First-principles data

At the DD-PBE0 on HSE06 geometries level, interstitial C in aluminum nitride AlN (charge +1, spin 1/2, about Cs symmetry, nucleus: Al with 4 N at 1.84 to 1.91 Å, 1.91 Å from the atom with the most spin) (remark: the isotropic part lacks core polarization) shows an isotropic component of the aluminum-27 hyperfine interaction of -8.94 MHz and an axial part b of the aluminum-27 hyperfine interaction (A∥ = A_iso + 2b) of 0.76 MHz. According to DD-PBE0 on HSE06 geometries, Al-site Mg paired with a vacancy on the Al sublattice in α-Al₂O₃ (charge -1, spin 1/2, about C1 symmetry, nucleus: Al with 6 O at 1.82 to 1.99 Å, 1.92 Å from the atom with the most spin) (remark: the ground state is unsure; the isotropic part lacks core polarization) has an isotropic component of the aluminum-27 hyperfine interaction of -24.3 MHz and an axial part b of the aluminum-27 hyperfine interaction (A∥ = A_iso + 2b) of 1.24 MHz.